DFT results

Bi2Ag4Sb2TeSe7 (space group P1), closely spaced impurity pair / PET-OMAD-S+D3(BJ) (machine-learned potential) / pair interaction energy (negative = attractive): 0.061 eV
Au2Ag3 (space group R-3m) / EAM (force field) / lowest ω_opt(Γ) (< 0 if imaginary): 32.22 cm⁻¹
Bi2BaO6 (space group Fddd), Mo replacing Bi (MoBi), 1 of 8 replaced / r²SCAN / ΔE_sub: -4.5 eV
La6Pd6Ag6Al11Ga (space group Cmm2) / SOGGA / density of states within about 0.4 eV of the Fermi energy: 0.667 states/eV per atom